DFT results

K$_{4}$Na$_{2}$AsBi [P-6m2] / r2SCAN+rVV10 / formation energy from the elements: -0.51 eV atom⁻¹
SrNiZnGe$_{2}$ [I4mm] / BLYP / formation energy from the elements: -0.38 eV atom⁻¹
Hf$_{2}$ZrC$_{3}$ [I4/mmm] / r2SCAN+SOC / formation energy from the elements: -1.11 eV atom⁻¹
MgSnS$_{3}$ [Pnma] / PET-OMAD-S (machine-learned potential) / formation energy from the elements: -0.71 eV atom⁻¹
TiNbMoSi$_{6}$ [P2] / vdW-DF-cx (remark: doubtful: it includes the strain energy of another functional's geometry) / formation energy from the elements: -0.60 eV atom⁻¹
CsKF2 [R-3m] / HSE06 / formation energy from the elements: -2.74 eV atom⁻¹
Sr$_{3}$BPO$_{3}$ [P6$_{3}$/mmc] / PBEsol / formation energy from the elements: -2.39 eV atom⁻¹
Pt$_{4}$ZnGa$_{3}$Ge$_{4}$ [P-43m] / PBEsol / formation energy from the elements: -0.47 eV atom⁻¹
MgGaP [P4/nmm] / MS-B86bl / formation energy from the elements: -0.33 eV atom⁻¹
Sc$_{2}$MoZn [P4/mmm] / MACE-MPA-0 (machine-learned potential) / formation energy from the elements: -0.07 eV atom⁻¹
AlPd2Ga [Cmcm] / SG4 / formation energy from the elements: -0.75 eV atom⁻¹
NbRuCuAl [F-43m] / PBEsol / formation energy from the elements: -0.29 eV atom⁻¹